First-principles data

According to r²SCAN+rVV10, the reaction [C2F3O2]* + Mo(CO)6 → [C2F3O2]Mo(CO)5* + CO at a full inhibitor layer of CF3COOH (bound by CF3COOH + NH2* → C2O2F3* + NH3; 3.4 per nm²) on a-Si3N4 with 4.3 NH2/nm² and 4.3 NH/nm² (slab cell with a surface area of 1.16 nm²) (remark: not checked against measurements; its edge-sharing tetrahedra may be unusually reactive; one patch of a glass that a learned potential made; the slab has a lower form) has an apparent activation energy relative to the separated reactants of 0.81 eV, an ETS − EIS, with the adsorbed state as initial state (IS) of 1.51 eV, an energy of the adsorbed products relative to the separated reactants of 0.58 eV and an energy of the separated products relative to the separated reactants of 0.59 eV.
According to r²SCAN+rVV10, the reaction Ru(PhEt)(Et-chd) → Ru(PhEt)* + Et-chd (with further changes of bonds; Ru(PhEt)(Et-chd) = (1-ethyl-1,4-cyclohexadiene)(ethylbenzene)ruthenium) on amorphous SiO2 film surface with an areal OH density of 4.1/nm² (slab cell with a surface area of 1.45 nm²) (remark: this method missed its lab check on barriers; a higher saddle may lie on the way; a lower path may exist; one patch of a glass that a learned potential made; other bonds change too; the products lie above the transition state; the slab has a lower form) has an apparent activation energy relative to the separated reactants of 0.31 eV.
According to rev-vdW-DF2//r²SCAN+rVV10, the reaction C4H7O* + H2 → butanal + H* at a full inhibitor layer of butanal (bound by butanal → C4H7O* + ½ H2; 3.8 per nm²) on bare Ru(0001) (1.57 nm² cell) (remark: r2SCAN+rVV10 missed its lab check on layers' densities and losses) has an apparent activation energy relative to the separated reactants of -0.15 eV, a highest barrier measured from an on-path minimum of 0.34 eV, an energy of the adsorbed products relative to the separated reactants of -0.26 eV, an energy of the separated products relative to the separated reactants of 0.68 eV, a reaction energy from the separated reactants to the separated products, with the surface annealed of 0.52 eV and a by-product desorption energy of 0.94 eV.
At the r²SCAN+rVV10 level, the reaction HfCl4 → HfCl3* + Cl* at a full inhibitor layer of butylphosphonic acid (bound by BuPO3H2 → PC4H10O3* + ½ H2; 5.4 per nm²) on W(110) (clean surface) (slab cell with a surface area of 1.48 nm²) (remark: not checked against measurements; the inhibitors move aside, over an unknown barrier; the top may be a constrained point on the way into the layer) shows an apparent activation energy relative to the separated reactants of 1.17 eV and a ΔETS, inhibited minus uninhibited surface, each at its best site of 4.19 eV.
According to optB88-vdW//r²SCAN+rVV10, the reaction [C5HF6O2]* + MoCl5 → Cl* + [C5HF6O2]MoCl4 at a full inhibitor layer of hexafluoroacetylacetone (enol) (bound by Hhfac + OH* → C5HO2F6* + H2O; 2.7 per nm²), less one molecule per cell, on amorphous Al2O3 with 7.2 OH per nm² (1.11 nm² cell) (remark: not checked against measurements; from a constrained structure, not a true saddle; one patch of a glass that a learned potential made; the slab has a lower form; the true top may be higher) has an apparent activation energy relative to the separated reactants of 0.43 eV and an ETS − EIS, with the adsorbed state as initial state (IS) of 1.39 eV.